Relaxed structures from a DFT study of Zn on Hf's site near the interface of amorphous HfO2 on amorphous InGa3Zn2O8

They can include metastable forms and reference structures, such as a clean host or a free molecule. Learned potentials proposed many of the starting structures, and made any amorphous part.

A periodic cell (Ga60Hf79In20O320Zn41, charge -1, net moment 1 μB), relaxed in HSE06:
520
Lattice="11 11 0 -11 11 0 0 0 25.96" pbc="T T T"
O 6.242 8.415 0.048
Ga 0.855 15.945 0.133
Ga 0.849 4.8 0.171
O 0.679 1.324 0.396
O 0.614 12.36 0.379
Ga 1.775 9.333 0.559
Ga -9.157 9.358 0.577
O 4.497 5.728 0.724
O -6.6 11.004 0.672
O 4.052 10.971 0.715
O 4.487 16.765 0.719
O 0.646 18.987 0.659
O 0.514 8.008 0.806
O -0.748 5.794 0.941
O 3.404 8.422 0.914
O -7.5 8.478 0.923
Zn 4.69 12.883 0.921
O -0.768 16.931 0.919
Zn -6.233 12.917 1.008
In -1.267 2.38 1.066
In -1.266 13.469 1.102
O -3.291 9.967 1.301
O 7.537 10.014 1.476
O -3.823 5.793 1.639
O 1.806 5.476 1.665
Zn -3.923 7.901 1.733
Zn -3.712 11.853 1.71
Zn 7.172 11.911 1.705
O 1.802 16.503 1.662
O -3.84 16.893 1.719
Zn 7.03 8.006 1.832
In -1.24 9.813 1.835
In 9.662 9.844 1.863
O -9.983 10.335 1.942
O 0.979 10.349 1.932
Zn 5.658 15.564 2.045
Ga -6.464 9.771 2.095
Ga 4.413 9.773 2.124
Ga -9.605 12.273 2.14
Ga 1.373 12.281 2.129
O -4.785 13.644 2.149
Zn -5.312 15.603 2.078
Ga 0.479 6.736 2.249
O -7.848 13.01 2.198
O 3.108 13.041 2.189
O 6.15 13.603 2.154
Ga 0.478 17.793 2.203
O -1.99 7.769 2.324
O 0.587 3.012 2.396
In 3.423 6.755 2.443
O 0.547 14.001 2.418
In 3.445 17.775 2.427
O -2.005 18.808 2.394
O -2.122 3.679 2.519
Ga -2.125 5.561 2.496
O -1.682 11.876 2.482
O 9.37 11.868 2.491
O -2.106 14.767 2.544
Ga -2.11 16.661 2.516
Zn 2.604 3.825 2.702
Zn 2.57 14.855 2.681
O -5.761 8.059 2.859
O 5.152 8.074 2.882
O -5.21 11.052 3.009
O 5.642 11.066 3.025
O 1.687 18.86 3.096
O 1.665 7.821 3.153
O 4.203 4.915 3.374
O 4.198 15.917 3.354
O -0.441 5.762 3.541
O 3.256 10.148 3.508
O -7.656 10.153 3.458
O -0.411 16.811 3.523
Zn -3.458 13.924 3.603
Zn 7.518 13.871 3.603
Ga 1.44 9.628 3.737
Ga -9.501 9.653 3.715
Zn -6.953 11.992 3.71
Zn 3.976 12.018 3.705
Ga 0.149 4.047 3.881
Ga 0.125 15.084 3.879
O -0.73 9.628 3.978
O -0.74 20.652 4.007
O -9.832 11.736 4.082
O 1.134 11.739 4.081
O -2.86 6.031 4.25
O -2.812 17.05 4.314
Ga 6.694 10.642 4.441
In -1.97 7.925 4.468
Ga -4.248 10.633 4.488
In -0.935 11.805 4.498
In 10.071 11.787 4.509
In -1.984 18.971 4.516
O 1.877 4.258 4.576
O 1.864 15.282 4.564
Ga -5.559 7.861 4.703
Ga 5.395 7.867 4.722
O -3.909 8.868 4.709
O 7.044 8.879 4.683
O 3.439 6.893 4.9
O 7.993 11.94 4.93
O 3.457 17.905 4.864
O -0.765 2.951 5.039
O -2.976 11.938 4.974
O -0.781 13.976 5.04
O -4.392 14.566 5.107
O 6.588 14.554 5.094
Ga 3.432 16.057 5.14
Ga 3.436 5.051 5.164
O -7.315 12.943 5.287
O 3.649 12.946 5.303
Ga -3.797 5.183 5.539
O 1.563 9.282 5.599
Ga -3.79 16.2 5.559
O 1.601 20.29 5.571
O -5.113 6.428 5.721
O 5.877 6.431 5.723
O -5.138 11.224 5.988
O 5.846 11.218 5.978
In -9.101 12.241 6.016
In 1.872 12.22 6.022
Ga 2.726 8.022 6.135
Ga 2.754 19.023 6.118
Zn -5.937 13.904 6.167
Zn 5.042 13.9 6.165
O -6.435 8.682 6.336
O -1.295 7.877 6.433
O 4.541 8.681 6.352
O -1.286 18.905 6.467
O -0.206 0.325 6.566
O -0.219 11.318 6.565
Zn -0.034 9.313 6.69
Ga 7.411 12.079 6.745
Zn 0.005 20.323 6.674
Ga -0.554 3.393 6.802
O 4.059 4.522 6.838
Ga -3.567 12.091 6.775
Ga -0.563 14.4 6.803
O 4.053 15.535 6.822
Ga -6.27 10.364 7.113
Ga 4.718 10.368 7.113
O 1.05 2.632 7.316
O -0.463 5.135 7.298
O -3.057 5.178 7.255
O 1.028 13.619 7.324
O -0.467 16.142 7.301
O -3.063 16.19 7.282
Zn -5.344 7.234 7.413
Zn 5.644 7.233 7.418
O -7.983 10.991 7.385
O 3.005 10.987 7.391
O -1.915 2.331 7.575
Ga -1.883 6.599 7.612
O -4.689 13.318 7.578
O -1.92 13.33 7.584
O 6.309 13.313 7.566
Ga -1.882 17.609 7.623
O 2.037 7.418 7.725
O 2.05 18.423 7.704
O -2.707 10.762 7.81
O 8.285 10.764 7.787
O -3.601 7.639 8.236
O 7.39 7.646 8.234
Ga -1.1 11.656 8.201
Ga 9.889 11.655 8.19
Zn 0.922 5.886 8.284
Zn 0.927 16.896 8.27
O -5.234 10.381 8.614
O 5.759 10.386 8.612
In -3.317 3.601 8.666
O 0.4 9.794 8.667
In -3.318 14.607 8.678
O 0.412 20.795 8.66
Ga 4.207 4.667 8.77
Ga 4.207 15.672 8.754
O -6.455 6.659 8.89
O 4.541 6.653 8.898
Ga -3.559 9.407 8.859
Ga 7.437 9.413 8.852
Ga -8.804 10.334 8.901
Ga 2.189 10.327 8.906
Zn 1.778 2.652 9.021
Zn 1.782 13.651 9.016
O 3.77 13.88 9.15
O -0.807 6.89 9.208
Zn -5.53 12.535 9.185
Zn 5.466 12.54 9.181
O -7.23 13.876 9.161
O -0.804 17.896 9.212
Ga 2.851 18.39 9.442
Ga 2.846 7.383 9.454
O 6.013 15.638 9.544
O 2.369 5.458 9.604
O -7.548 9.176 9.592
O 3.446 9.171 9.596
O -4.989 15.637 9.564
O 2.373 16.462 9.591
Ga -0.278 8.679 10.014
O -9.044 11.777 9.969
O 1.952 11.773 9.972
O -1.097 11.993 10.033
O 9.896 11.988 10.023
Ga -0.276 19.687 10.007
O -2.049 9.313 10.13
O 8.947 9.319 10.12
O -3.823 13.057 10.094
O 7.172 13.061 10.094
In -4.677 6.637 10.189
In 6.322 6.642 10.193
O -2.135 4.159 10.437
O -2.131 15.16 10.443
O -4.572 8.829 10.485
O 6.426 8.834 10.483
O 1.332 7.821 10.608
O 1.339 18.825 10.596
Ga -1.444 5.863 10.678
Ga -6.133 9.885 10.675
Ga 4.865 9.889 10.669
Ga -1.443 16.867 10.678
O 1.121 3.147 10.758
O -6.17 11.705 10.775
O 4.822 11.709 10.771
O 1.137 14.146 10.76
Ga -2.69 11.942 11.013
Ga 8.307 11.945 11.012
Zn 0.481 11.441 11.129
Zn -10.523 11.452 11.12
O -2.854 6.851 11.17
In -7.684 12.996 11.207
In 3.309 13 11.205
O -2.853 17.855 11.168
Ga 1.843 4.8 11.409
Ga 1.853 15.81 11.396
Zn -3.748 14.48 11.563
Zn 7.254 14.484 11.563
O 3.534 4.017 11.703
O -0.023 5.329 11.694
Ga -3.042 8.806 11.677
Ga 7.957 8.812 11.673
O 3.542 15.021 11.697
O -0.016 16.325 11.682
O 0.099 20.605 11.842
O -5.901 6.67 11.875
O 5.098 6.673 11.878
O 0.1 9.601 11.858
In -0.71 3.153 12.043
In -0.707 14.151 12.028
O -3.303 10.69 12.204
O 7.697 10.693 12.205
O -6.46 9.381 12.394
O 4.536 9.38 12.387
Ga 4.728 5.058 12.533
Ga 1.147 8.037 12.497
O -2.622 13.105 12.498
O 8.378 13.108 12.498
Ga 4.734 16.056 12.537
Ga 1.147 19.042 12.484
O 0.004 1.296 12.809
O 2.119 6.325 12.827
O 0.001 12.295 12.812
O 2.121 17.325 12.81
O -8.168 11.948 12.926
O 2.827 11.958 12.932
O -4.776 15.108 12.971
O 6.24 15.123 12.981
Zn -5.287 8.061 13.187
Zn 5.707 8.066 13.194
O 1.286 3.723 13.334
O 1.288 14.727 13.334
O -0.39 7.411 13.417
O -3.381 8.246 13.364
O 7.614 8.248 13.36
O -0.396 18.413 13.393
Zn -0.587 10.421 13.475
Zn 10.418 10.419 13.466
Zn -7.536 10.223 13.638
Zn 3.469 10.229 13.628
O -1.28 4.21 13.816
O -1.279 15.209 13.798
Hf 0.27 5.525 13.88
Hf 0.267 16.531 13.861
O 2.121 19.626 14.043
Hf 1.576 1.938 14.099
O 2.123 8.623 14.058
Hf -3.57 11.8 14.085
Hf 7.433 11.799 14.094
Hf 1.564 12.947 14.099
O 4.318 5.25 14.381
O 4.318 16.247 14.383
Zn -2.055 7.474 14.533
Zn -2.073 18.457 14.525
Hf 3.197 6.932 14.715
O -2.051 10.69 14.724
O 8.956 10.688 14.718
O -5.251 13.021 14.713
O 5.745 13.034 14.713
Hf 3.198 17.94 14.698
O -6.054 7.94 14.967
O 4.934 7.955 14.974
Hf -5.241 15.017 15.043
O -10.421 10.819 15.05
O 0.557 10.81 15.073
Hf 5.765 15.026 15.053
O -4.848 10.613 15.278
O 6.145 10.624 15.28
O -2.52 13.134 15.329
O 8.487 13.133 15.333
O 1.68 5.685 15.372
O 1.675 16.701 15.354
O -7.675 10.577 15.547
O 3.333 10.575 15.531
O -7.955 13.433 15.492
O 3.021 13.437 15.502
O -3.647 5.052 15.617
O -0.898 5.946 15.626
O -3.652 16.057 15.569
O -0.912 16.953 15.6
O 0.404 2.224 15.739
O 0.386 13.219 15.743
Hf -1.827 4.081 15.821
Hf -1.846 15.086 15.796
Hf -1.051 11.856 16.11
Hf 9.969 11.858 16.097
Hf -6.367 11.983 16.119
Hf 4.606 12.005 16.106
O -3.004 7.924 16.151
Hf -9.411 9.47 16.174
Hf 1.595 9.459 16.158
O -3.038 18.91 16.152
Hf -4.808 8.85 16.433
Hf 6.173 8.866 16.449
O 2.724 7.679 16.603
O 2.746 18.702 16.581
O 0.018 8.12 16.723
O 0.018 19.107 16.691
O -5.555 14.941 17.031
O 5.422 14.921 17.039
Hf 1.855 3.002 17.136
O -0.012 4.117 17.068
Hf 0.706 6.208 17.097
Hf 1.818 13.983 17.15
O -0.037 15.132 17.056
Hf 0.693 17.202 17.073
O -5.477 7.148 17.542
O 5.492 7.168 17.536
O -0.901 10.397 17.512
O 10.147 10.376 17.463
O -5.027 12.19 17.62
O 5.916 12.169 17.626
O -2.526 4.246 17.722
O -2.546 15.299 17.698
Hf -1.849 19.507 17.726
Hf -4.119 5.567 17.828
Hf -1.85 8.494 17.762
Hf -4.14 16.624 17.811
O -1.453 1.81 17.875
O -6.044 9.673 17.924
O -3.507 9.674 17.929
O 7.517 9.72 17.908
O -8.869 10.092 17.929
O 2.184 10.097 17.887
O -7.467 12.889 17.88
O -1.474 12.863 17.873
O 3.481 12.877 17.889
O 2.206 4.834 18.007
O 4.979 9.662 17.989
O 2.182 15.819 17.993
Hf -7.261 8.027 18.418
O 1.096 1.767 18.517
Hf 3.69 8.059 18.453
O 1.03 12.756 18.54
O -2.744 6.822 18.672
O -2.754 17.88 18.686
Hf -5.692 13.836 18.808
Hf 5.256 13.808 18.812
Hf -0.896 3.616 18.918
O -0.224 5.743 18.917
Hf -0.951 14.684 18.905
O -0.239 16.785 18.904
O 1.701 18.477 18.929
O 1.668 7.494 18.988
Hf -4.563 10.938 19.237
Hf 6.406 10.924 19.244
Hf 10.061 11.373 19.245
Hf -0.904 11.461 19.244
Hf -8.311 11.533 19.303
Hf 2.653 11.499 19.325
O -4.901 15.765 19.422
O 6.147 15.676 19.456
O -0.814 19.494 19.513
O -0.855 8.402 19.559
O 3.863 17.391 19.643
O 3.854 6.446 19.683
O 6.903 13.043 19.78
O -4.063 13.095 19.809
Hf 1.785 5.594 19.932
Hf 1.787 16.608 19.907
O -6.354 11.92 19.965
O 4.598 11.929 19.996
O -7.725 9.344 20.089
O 3.243 9.403 20.106
O -2.598 10.806 20.12
O 0.778 10.76 20.147
O -10.235 10.788 20.212
O 8.377 10.785 20.162
O -2.155 15.567 20.24
O 0.76 3.867 20.317
O -2.116 4.495 20.261
O 0.729 14.909 20.311
O -1.07 2.037 20.404
Hf -1.526 6.48 20.445
O -6.771 14.449 20.44
O 4.17 14.453 20.431
Hf -1.539 17.566 20.44
Hf 1.051 19.76 20.427
Hf 0.968 8.755 20.526
O -1.146 13.115 20.466
O -4.82 9.764 20.957
O 6.136 9.805 21.021
O -8.599 12.614 21.095
O 2.314 12.63 21.125
Hf 4.751 5.338 21.2
Hf 7.529 14.309 21.224
Hf 4.714 16.329 21.216
O 0.448 17.851 21.214
O 0.422 6.764 21.268
O -2.921 7.685 21.314
Hf -3.378 14.293 21.288
O -2.896 18.789 21.361
Hf 0.569 2.214 21.548
Hf 0.522 13.333 21.574
O 2.672 5.592 21.749
O 2.651 16.669 21.738
Hf -2.825 9.624 21.814
Hf -6.588 9.075 21.865
Hf 4.332 9.057 21.893
O -0.673 9.474 21.94
Hf 8.018 9.775 21.95
O -0.686 20.55 21.944
O -4.391 4.938 21.992
O -5.709 7.203 21.999
O 5.316 7.221 22.015
Hf -6.773 13.032 22.011
Hf 4.152 13.023 22.014
O -4.349 15.938 21.982
O 2.271 8.425 22.169
O 2.224 19.585 22.215
O -1.84 16.743 22.4
O -1.865 5.716 22.461
O -6.741 10.99 22.509
O 4.167 10.975 22.542
O -4.759 13.176 22.505
O 6.157 13.188 22.46
O -2.294 2.815 22.779
O -6.744 14.991 22.901
O 4.177 14.986 22.889
Hf -3.718 17.711 22.92
Hf -3.742 6.679 22.951
O -2.311 13.893 22.959
O 0.466 3.44 23.116
Hf 1.618 6.736 23.086
O 0.443 14.529 23.141
Hf 1.607 17.811 23.082
O 0.564 0.913 23.19
O 0.416 11.968 23.246
O -3.726 8.698 23.49
O -2.267 10.745 23.499
O 8.034 11.134 23.471
Zn 0.762 21.038 23.466
O 7.34 8.692 23.61
Hf -1.348 4.316 23.814
Hf -0.271 10.137 23.772
O 0.199 19.228 23.816
O 0.292 8.148 23.948
Hf -1.385 15.49 23.922
O 4.267 8.935 24.027
O -6.628 8.955 23.994
O -7.78 12.722 24.026
O 3.107 12.721 24.036
Hf 7.189 12.98 24.252
O 3.102 6.355 24.403
Hf -3.869 13.235 24.413
O 3.096 17.436 24.386
O 0.302 5.75 24.508
O -5.212 5.957 24.46
O 5.805 5.995 24.47
O 0.316 16.844 24.477
Hf -6.938 10.9 24.563
Hf 3.854 10.871 24.583
Hf 1.273 2.127 24.651
O -2.536 6.496 24.737
O -4.848 11.323 24.656
Hf 1.225 13.251 24.677
O -2.456 17.433 24.664
Hf 4.134 4.48 24.792
Hf 4.151 15.478 24.79
O -2.971 3.779 24.944
O 1.819 10.23 24.93
O 5.884 11.352 24.883
O -8.875 10.275 24.994
Hf -3.451 9.949 25.143
O -2.978 14.93 25.115
Hf 7.448 10.001 25.24
Hf -6.351 7.464 25.342
Hf -0.857 18.511 25.33
Hf -0.829 7.31 25.386
Hf 4.626 7.457 25.36
O -5.578 14.007 25.403
O 5.378 14.03 25.415
O -0.343 3.448 25.507
O 2.325 3.81 25.452
O -1.374 9.387 25.512
O -0.34 14.562 25.547
O 2.31 14.876 25.451
Zn -3.793 5.305 25.747
O -1.626 20.329 25.73
Zn -3.798 16.517 25.816
O -4.685 8.39 25.943
O 8.177 12.219 25.944
O -2.771 12.313 25.9
